First-principles data

Within PBE, As substituting for Te in a sheet of MoTe2 (12.5% As) (remark: doubtful) is found to have a mean dopant-site bond length (CN = 3) of 2.546 Å and a relative change in area per atom of -1.920 %.
Within PBEsol, P substituting for As in a sheet of As (1 in 32) is found to have a mean dopant-site bond length (CN = 3) of 2.369 Å.
Within PBE+D3(BJ), I substituting for Te in W3MoSe6Te2 [Pmm2] (1 in 4) (remark: doubtful) is found to have a mean dopant-site bond length (CN = 3) of 2.743 Å.
Within PBE, the point defect $\mathrm{Ge_{As}}$ (site 2 of 3) in a sheet of Si$_2$AsP (Ge doping level: 11.1%) (remark: doubtful: the k-mesh, or the interpolation on it, may be too coarse) is found to have a mean dopant-site bond length (CN = 3) of 2.519 Å.
The point defect $\mathrm{Ag_{Ge}}$ in orthorhombic GeS [Pnma, #62] (Ag doping level: 25%) was studied in rev-vdW-DF2, where its mean dopant-site bond length (CN = 3) equals 2.671 Å and its lattice volume change on a per-atom basis equals -6.173 %.
The point defect $\mathrm{P_{S}}$ in CsLi$_3$S$_2$ [P$\bar{3}$m1, #164] (1-in-12 replacement) was studied in r2SCAN, where its mean dopant-site bond length (CN = 3) equals 2.384 Å.
Within PBE+D3(BJ), I substituting for Te in Mo2SSe2Te [P3m1] (under +1.5% of biaxial strain in the (0001) plane, 1 in 4) (remark: doubtful) is found to have a mean dopant-site bond length (CN = 3) of 2.779 Å.
The point defect $\mathrm{S_{N}}$ (site 4 of 8) in SnGeSi$_4$N$_8$ [Pm, #6] (S doping level: 6.25%) was studied in PBEsol, where its mean dopant-site bond length (CN = 3) equals 2.258 Å and its lattice volume change on a per-atom basis equals 3.528 %.
Within r2SCAN, the point defect $\mathrm{W_{I}}$ in AgIO$_3$ [P6$_3$, #173] (W doping level: 25%) (remark: doubtful) is found to have a mean dopant-site bond length (CN = 3) of 1.788 Å.
Sb substituting for Te in PtSeTe [P3m1] (25% Sb) was studied in PBEsol (remark: doubtful), where its mean dopant-site bond length (CN = 3) equals 2.663 Å.
Within PBE, the point defect $\mathrm{O_{N}}$ (site 2 of 2) in β-Si$_3$N$_4$ (1-in-16 replacement) is found to have a mean dopant-site bond length (CN = 3) of 1.824 Å and a lattice volume change on a per-atom basis of 1.105 %.
Within PBE+D3(BJ), the point defect $\mathrm{Br_{Te}}$ in Ga$_4$TeSe$_2$S [P3m1, #156] (1-in-4 replacement) (remark: doubtful: the k-mesh, or the interpolation on it, may be too coarse) is found to have a mean dopant-site bond length (CN = 3) of 2.636 Å.